Simulation summary

crystal; case; functional; remark; Co 2p3/2 binding energy (referenced to the Fermi level, calibrated to one measured line) [eV]
clean Co(0001); "surface Co atom (bonded to 9 Co, and to I of the adsorbate; level with the adsorbate-free surface's top heavy atom; one of 7 alike) beside intact adsorbed HfI4, coverage 1.19 per nm²"; r2SCAN ΔSCF on r2SCAN+rVV10 geometries; "its lab check passed, but had no case like this; its calibration, in a metal, may not carry over; about the mean of a spin-split line"; 778.27